Computed values

ωB97M-V//ωB97X-D3(BJ) run on the gas-phase dissociative electron attachment e⁻ + SiFCl → SiF⁻ + Cl (remark: not checked against measurements) finished: thermodynamic energy threshold E_thr at 0 K = 4.00 eV
PBE0-D3(BJ)//ωB97X-D3(BJ) run on gas-phase dissociative electron attachment e⁻ + SiH2(NEt2)2 → SiH(NEt2)2 + H⁻ (remark: not checked against measurements) finished: thermodynamic energy threshold E_thr at 0 K = 3.14 eV
PBE0-D3(BJ)//ωB97X-D3(BJ) run on gas-phase ion-pair formation e⁻ + Co(CO)(NO)(NCMe) → Co(NO)(NCMe)⁻ + CO⁺ + e⁻, NCMe: acetonitrile (remark: not checked against measurements) finished: thermodynamic energy threshold E_thr at 0 K = 14.38 eV
PBE0-D3(BJ)//ωB97X-D3(BJ) run on gas-phase dissociative electron attachment e⁻ + Ge(SiMe3)Cl3 → Ge(SiMe3)Cl2 + Cl⁻ (remark: not checked against measurements) finished: thermodynamic energy threshold E_thr at 0 K = 0.34 eV
ωB97M-V//ωB97X-D3(BJ) run on the gas-phase dissociative electron attachment e⁻ + MoO2 → MoO + O⁻ (remark: not checked against measurements) finished: thermodynamic energy threshold E_thr at 0 K = 4.78 eV
PBE0-D3(BJ)//ωB97X-D3(BJ) run on gas-phase dissociative electron attachment e⁻ + MoO(Me-amd) → Mo(Me-amd) + O⁻, Me-amd: N,N'-dimethylacetamidinato (remark: not checked against measurements) finished: thermodynamic energy threshold E_thr at 0 K = 5.61 eV
r2SCAN-D4//ωB97X-D3(BJ) run on gas-phase dissociative electron attachment e⁻ + SiH3(OPh) → SiH2(OPh) + H⁻ (remark: not checked against measurements) finished: thermodynamic energy threshold E_thr at 0 K = 3.05 eV
PBE0-D3(BJ)//ωB97X-D3(BJ) run on the gas-phase dissociative ionization e⁻ + GaMe3(C2H4) → GaMe3 + C2H4⁺ + 2 e⁻ (remark: not checked against measurements) finished: thermodynamic energy threshold E_thr at 0 K = 10.43 eV
PBE0-D3(BJ)//ωB97X-D3(BJ) run on polar dissociation of an isolated RhF(OH) molecule to RhF⁺ and OH⁻ by electron impact (remark: not checked against measurements) finished: thermodynamic energy threshold E_thr at 0 K = 10.91 eV
PBE0-D3(BJ)//ωB97X-D3(BJ) run on the gas-phase dissociative ionization e⁻ + CrO2Me2 → CrO2Me + CH3⁺ + 2 e⁻ (remark: not checked against measurements; the double hybrid and the other functionals disagree) finished: thermodynamic energy threshold E_thr at 0 K = 12.22 eV
r2SCAN-D4//ωB97X-D3(BJ) run on gas-phase dissociative ionization e⁻ + Cu(OtBu) → Cu⁺ + OtBu + 2 e⁻ (remark: not checked against measurements) finished: thermodynamic energy threshold E_thr at 0 K = 10.93 eV
ωB97M-V//ωB97X-D3(BJ) run on the gas-phase dissociative ionization e⁻ + InMe2I → InMe2 + I⁺ + 2 e⁻ (remark: not checked against measurements) finished: thermodynamic energy threshold E_thr at 0 K = 13.46 eV
r2SCAN-D4//ωB97X-D3(BJ) run on gas-phase ion-pair formation e⁻ + CH2=CHCN → C2H3⁺ + CN⁻ + e⁻, parent molecule: acrylonitrile (remark: not checked against measurements) finished: thermodynamic energy threshold E_thr at 0 K = 10.47 eV
B2GP-PLYP-D3(BJ)//ωB97X-D3(BJ) run on gas-phase ion-pair formation e⁻ + C2F5CH=CH2 → CF3CF2CHCH⁺ (rearranged) + H⁻ + e⁻, parent molecule: 3,3,4,4,4-pentafluoro-1-butene (remark: not checked against measurements) finished: thermodynamic energy threshold E_thr at 0 K = 12.66 eV
B2GP-PLYP-D3(BJ)//ωB97X-D3(BJ) run on the gas-phase dissociative ionization e⁻ + CuCp(OH) → Cu(OH)⁺ + Cp + 2 e⁻ (remark: not checked against measurements) finished: thermodynamic energy threshold E_thr at 0 K = 10.85 eV
r2SCAN-D4//ωB97X-D3(BJ) run on gas-phase dissociative ionization e⁻ + MgCl(OiPr) → MgCl⁺ + OiPr + 2 e⁻ (remark: not checked against measurements) finished: thermodynamic energy threshold E_thr at 0 K = 11.63 eV